Computed values

- β-Si3N4(0001) with surface densities of 6.0 nm⁻² for NH2 and 6.0 nm⁻² for NH, band of the twist of NH2 bonded to Hf and Si (mixed with the wag of NH2 bonded to Hf and Si; the higher in wavenumber of 2 such; one mode per cell) at the reacting site before the step N-HfCl2(NH2)* + NH3 → N-HfCl(NH2)2* + HCl (earlier: HfCl4 binds at N-H and loses Cl as HCl, then NH3 replaces the grafted group's Cl with NH2, releasing HCl), simulation cell of 1.5 nm²: r2SCAN+rVV10 (remark: such values missed their lab check in r2SCAN+rVV10) harmonic frequency ω 1098 1/cm
- Si dangling bond (backed by two Si and one O) with added SH near the interface of SiO2 on Si0.75Ge0.25(001) strained to Si, located in Si0.75Ge0.25, interface 2 at a distance of 0.8 Å: HSE06 (remark: one site in one model; shallow levels aren't counted; a lower structure may be missing) equilibrium defect charge state across the full band gap of Si0.75Ge0.25 0.00 e
- initially clean Si(100)-p(2×2) (asymmetric dimers) with 5.1 HBr/nm² added, recoil ejection of SiH2 from the surface, whole SiH2 group kicked along the outward surface normal, 2 Si–Si bonds to the surface, group's Si atom 2.05 Å below the topmost atom, 1.18 nm² cell, 0 K: r2SCAN molecular dynamics (remark: this method missed its lab check on differences between elements' cohesive energies; the threshold for a recoil of one of its atoms alone could be quite different) minimum recoil kinetic energy needed to escape the surface 6.02 eV, recoil threshold in units of the frozen-atom removal energy 1.17
- Si30C10O55H30 supercell representing OSG (SiCOH) with 1 terminal methyl per 3 Si, reaction Si-O + HBr → Si-Br + H-O of one molecule with one Si-O bond, attack on Si bonded to 3 O and 1 C, cleaving one typical 1.63 Å bond to O that bridges 2 Si at 144°: transition-state theory on r2SCAN+rVV10 (remark: not checked against measurements; the glass is a bond-switching model; may be several orders of magnitude too high; the attacked bond doesn't fully break; a higher saddle may lie on the way; no tunnelling or back reaction) log10 rate coefficient (s⁻¹, molecule already at the bond, 25 °C) -14.3, log10 of the number of reactions per bond per second at 25 °C when equilibrated with the gas at 1 bar -22.4
- 4H-CSi (space group #186), boron-magnesium pair (BC–MgSi), 4H polytype, charge 0, spin 1/2, on the hexagonal site of Si and the quasi-cubic site of C, about C1 symmetry, nucleus: Si with 4 C at 1.86 to 1.88 Å, 1.86 Å from the atom with the most spin: HSE06 (remark: this charge is never the stable one) integrated spin magnetization in the atom's Voronoi volume 0.002 electrons, l = 0 projected spin population in the atom's PAW sphere -0.003 electrons, p-projected spin magnetization within the atom's PAW sphere -0.006 electrons, Nd↑ − Nd↓ in the atom's PAW sphere 0.008 electrons
- decomposition of surface-bound SiHCl3 to surface-bound SiHCl2 and Cl on Si-terminated IrSi(011) (b < a < c) bearing an Si precoverage of 7.6 per nm², A = 1.57 nm²: harmonic transition-state theory on optB88-vdW//rev-vdW-DF2 (remark: the same calculation in rev-vdW-DF2 missed its lab check on clean surfaces' barriers; the surface itself rearranges; a pose with a barely broken bond is lower; an adsorbed state may be short-lived; the saddle is mainly another motion than the bond's breaking) log10 of the reverse reaction rate per site in s⁻¹ at unit coverages and 300 °C 0.1
- amorphous ternary oxide containing gallium and zinc in a mole ratio of 1 to 1, O atom (of a hydroxyl; neighbours Zn at 1.91 Å (which has 4 O), Zn at 1.99 Å (4 O), Ga at 2.35 Å (5 O); H at 0.993 Å; 0.99 Å from the defect) at interstitial H (charge +1; as a hydroxyl; nearest metals Zn at 2.2 Å, Zn at 2.5 Å, Ga at 2.7 Å, Zn at 2.7 Å and Ga at 2.8 Å): r2SCAN ΔSCF (remark: a learned potential made the glass; includes a lasting rearrangement of the glass; without the cell's charged background, about 0.2 eV higher per unit of positive charge) O 1s core-level binding energy shift relative to the O average in the defect-free film 1.04 eV
- reaction Ti(CH3CH(CH3)O)4* → Ti(CH3CH(CH3)O)3(CH3C(CH3)O)* + H* on Si-terminated C54-TiSi2(111) precovered with 7.7 Cl per nm², A = 1.82 nm²: optB88-vdW//rev-vdW-DF2 (remark: the same calculation in rev-vdW-DF2 missed its lab check on clean surfaces' barriers; the surface itself rearranges; an adsorbed state may be short-lived; the layer rearranges into a higher form than its reference, and a lower one may exist; may include a further rebuilding of the surface) transition-state energy relative to the adsorbed reactant 1.38 eV
- fivefold site of GaF3(01-12), reaction GaBr2* + F* + HBr(g) → GaBr3* + HF(g) at a top Ga atom (originally bonded to 5 F), cell area 2.01 nm²: r2SCAN+rVV10 (remark: not checked against measurements; a state may be metastable) ligand-uptake reaction energy 0.90 eV
- Ir(Me-amd)(CO) + H2O → IrH(Me-amd)(OH)(CO) (oxidative addition, gas phase), Me-amd: N,N'-dimethylacetamidinate: transition-state theory with Eckart tunneling on r2SCAN-D4//ωB97X-D3(BJ) (remark: the same calculation in ωB97M-V missed its lab check on rates; overstated, as the saddle lies below the reactants; may be far slower at low pressure) log₁₀ of the rate coefficient in cm³ molecule⁻¹ s⁻¹ at 100 °C in the high-pressure limit -9.3, log₁₀ of the rate coefficient in cm³ molecule⁻¹ s⁻¹ at 200 °C in the high-pressure limit -9.2, log₁₀ of the rate coefficient in cm³ molecule⁻¹ s⁻¹ at 300 °C in the high-pressure limit -9.3, log₁₀ of the rate coefficient in cm³ molecule⁻¹ s⁻¹ at 400 °C in the high-pressure limit -9.6
- hexagonal Ti (space group #194), freestanding (10-10) thin film (t = 0.51 nm), 4 atomic layers, both surfaces Ti-terminated and cleaved 0.85 Å above the next layer, T = 300 K, transport along [0001]: PBEsol on rescaled r2SCAN geometries (remark: not checked against measurements; a lower magnetic state may have been missed; functionals differ widely on its moments) Sharvin conductance per unit width with EF shifted by -0.2 eV 7.61 G₀/nm, Sharvin conductance per unit width with EF shifted by -0.1 eV 7.19 G₀/nm, Sharvin conductance per unit width with EF shifted by +0.1 eV 5.27 G₀/nm, Sharvin conductance per unit width with EF shifted by +0.2 eV 6.02 G₀/nm
- amorphous Ta2N with one added La atom, atom relaxed after insertion at the largest voids, unweighted mean over sites: RPBE on r2SCAN geometries (remark: not checked against measurements; a learned potential made the glass; an estimate, as the glass settled further at some sites) E_sol (ref. bulk La) 1.16 eV